Simulation summary

crystal & symmetry & case & functional & remark & result \\
\hline
V2Co2Pd & P4/mbm, tetragonal & - & r2SCAN & - & Curie–Weiss temperature 144 K; magnon bandwidth 197 meV; maximum spin-wave velocity 26 km/s \\
tri-α-PbO2-type zinc tantalate & - & W-on-Ta substitution, site 4c at 0 0.44 0.25 & r2SCAN with HSE06 band edges & - & number of unpaired spins in charge state -1 2 \\
CrPd4CuGa2 & P4/mmm & - & r2SCAN + spin-orbit coupling & - & orbital magnetic moment of chromium with spins along c -0.003 μB; orbital moment per Cr atom (M ∥ a) -0.009 μB \\
RbAg2ThCl8 & P-1, triclinic & - & r2SCAN+rVV10 shifted to the HSE06 gap & - & static refractive index n(0) 3.60 \\
ScRh6Ir & P4/mmm, tetragonal & - & r2SCAN & - & zz component of the Ir electric-field-gradient tensor in its principal axis system 7.75 ×10²¹ V/m²; asymmetry parameter of the electric field gradient at Ir 0.00 \\
Rb2NiMnS4 & Fddd, orthorhombic & - & r2SCAN + spin-orbit coupling & - & Mn orbital magnetic moment (spin quantization axis along b) 0.003 μB; orbital moment per Ni atom (M ∥ a) 0.077 μB; orbital moment per Mn atom (M ∥ a) 0.006 μB \\
Cu2HgGeTe2S2 & Fmm2, orthorhombic & - & HSE06 + spin-orbit coupling & - & σ_a/τ (undoped, 300 K) 0.00052 ×10¹⁸ per Ω m s; σ_a/τ (undoped, 600 K) 0.082 ×10¹⁸ per Ω m s; σ_a/τ (undoped, 900 K) 0.66 ×10¹⁸ per Ω m s; σ_b/τ (undoped, 300 K) 0.00040 ×10¹⁸ per Ω m s; σ_b/τ (undoped, 600 K) 0.060 ×10¹⁸ per Ω m s; σ_b/τ (undoped, 900 K) 0.45 ×10¹⁸ per Ω m s \\
Rb2CaPd3F12 & P-1, triclinic & - & r2SCAN shifted to the HSE06 gap & - & static refractive index n(0) 1.70; optical dielectric constant 2.90; refractive index n (λ = 589 nm) 1.80; static electronic birefringence 0.090; birefringence at 589 nm 0.202; energy at which direct absorption first reaches 1 per micrometre 2.75 eV \\
silicon carbide & P63mc, hexagonal & hole carriers & HSE06 + spin-orbit coupling & - & Seebeck coefficient at 600 K and a carrier concentration of 1e+18 cm⁻³ 686 μV K⁻¹; Seebeck coefficient at 600 K and a carrier concentration of 1e+19 cm⁻³ 488 μV K⁻¹; Seebeck coefficient at 600 K and a carrier concentration of 1e+20 cm⁻³ 292 μV K⁻¹; Seebeck coefficient at 600 K and a carrier concentration of 1e+21 cm⁻³ 119 μV K⁻¹ \\
Fe3Pd6Au & P21/m & 197Au Mössbauer spectrum & r2SCAN & - & quadrupole splitting ΔE_Q of Au 0.55 mm/s; zz component of the Au electric-field-gradient tensor in its principal axis system 5.21 ×10²¹ V/m²; asymmetry parameter of the electric field gradient at Au 0.03 \\
La2CuAu & Amm2, orthorhombic & 197Au Mössbauer spectrum & r2SCAN & - & quadrupole splitting ΔE_Q of Au 2.62 mm/s; zz component of the Au electric-field-gradient tensor in its principal axis system 24.7 ×10²¹ V/m²; asymmetry parameter of the electric field gradient at Au 0.00 \\
CuInO(PO4) & Pnma, orthorhombic & at 300 K & r2SCAN & - & phonon thermal conductivity in the c direction inside one 100 nm grain 2.9 W/m-K \\
MnZr6Br12 & R-3, rhombohedral & - & r2SCAN+rVV10 & - & magnetization M 0.00 μ_B/atom \\
ScTiN & Pnma, orthorhombic & - & r2SCAN & - & zz component of the Sc electric-field-gradient tensor in its principal axis system 0.40 ×10²¹ V/m²; asymmetry parameter of the electric field gradient at Sc 0.16; absolute value of the nuclear quadrupole coupling constant of scandium 2.13 MHz; maximum scandium nuclear quadrupole resonance (NQR) frequency 0.456 MHz; zz component of the Ti electric-field-gradient tensor in its principal axis system -0.97 ×10²¹ V/m²; asymmetry parameter of the electric field gradient at Ti 0.90 \\
Co(CO3)(O2) & P1, triclinic & - & r2SCAN+U+rVV10 shifted to the HSE06 gap & - & refractive index at 589 nm in a direction 42° from the a axis 1.61; refractive index at 589 nm in a direction 49° from the a axis 1.75; refractive index at 589 nm for light polarized at 35° to b 1.96 \\
Nb4AlC3 & P63/mmc & - & HSE06 + spin-orbit coupling & - & undoped thermopower at 300 K with ∇T along c -22 μV K⁻¹; undoped thermopower at 600 K with ∇T along c -40 μV K⁻¹; undoped thermopower at 900 K with ∇T along c -55 μV K⁻¹ \\
Hg2CdS3 & Cmc21 & - & r2SCAN+rVV10 & - & rms atomic displacement of mercury per Cartesian direction at 298 K 0.195 Å; rms atomic displacement of cadmium per Cartesian direction at 298 K 0.150 Å; rms atomic displacement of sulfur per Cartesian direction at 298 K 0.141 Å \\
P4/nmm LaCuOSe (100)/Cmcm CaPtO3 (010) interface & - & - & r2SCAN+rVV10 & - & ideal work of separation 1.50 J/m2 \\
K3PaPu2S6 & C2/m, monoclinic & - & HSE06 & - & computed energy band gap 0.44 eV \\
TiCo3Ir2Al2 & P-4m2 & - & r2SCAN + spin-orbit coupling & - & orbital magnetic moment of titanium with spins along c -0.013 μB; orbital magnetic moment of iridium with spins along c 0.020 μB; orbital moment per Ti atom (M ∥ a) -0.013 μB \\
P42/nmc Nb4O5 (201) deposited on P63/mmc TlInS2 (0001) & - & - & r2SCAN+rVV10 with HSE06 band edges & this method failed a lab check: a barrier's change between two metals on one substrate & E_c − E_F at the interface -0.21 eV \\
CaCo5Ge3 & Cmcm, orthorhombic & - & r2SCAN + spin-orbit coupling & - & orbital moment per Ca atom (M ∥ a) -0.002 μB; Ca orbital magnetic moment (spin quantization axis along b) -0.002 μB \\
CaLaNiAu & Amm2, orthorhombic & - & r2SCAN & - & zz component of the Au electric-field-gradient tensor in its principal axis system 12.4 ×10²¹ V/m²; asymmetry parameter of the electric field gradient at Au 0.62; absolute value of the nuclear quadrupole coupling constant of gold 164 MHz; maximum gold nuclear quadrupole resonance (NQR) frequency 87.3 MHz \\
MnPd5Au6 & Cmmm, orthorhombic & - & r2SCAN + spin-orbit coupling & - & MAE density 0.022 MJ/m³; magnetocrystalline energy 0.027 meV per magnetic atom \\